a mean-field microkinetic model on optB88-vdW//rev-vdW-DF2 (worse than guessing on published processes) predicts that thermal ALD of Mo on Mo(110) from MoF6, then Zn(C2H5)2 (doses: 10 Pa for 2 s then 100 Pa for 10 s, with 5 s purges) (remark: this model missed its lab check; no growth of Mo, with solid C favoured; that may be false, as this functional puts deposition too far uphill) has a net Mo growth per cycle at 100 °C of 0.00 atoms/nm², a net Mo growth per cycle at 300 °C of 0.00 atoms/nm² and a net Mo growth per cycle at 400 °C of 0.00 atoms/nm².